Task: estimate the PBEsol+DMFT result for Ni5S8 (C2/m).
Answer: largest lasting moment of a d shell in the paramagnet 0.195 μB, largest instantaneous moment of a d shell 1.084 μB and mass enhancement of the quasiparticles 1.356